| compound | symmetry | method | bulk modulus B0 [GPa] |
|---|---|---|---|
| NbRhAu | No. 107 | r²SCAN | 209 |